With HSE06 hybrid DFT, we obtain for a F-for-O substitution in B1 MgO (charge +1) a distance from F to Mg (the 6 nearest Mg) of 2.20 Å and a stretching force constant between F and Mg (the 6 nearest Mg) of -0.4 eV/Å².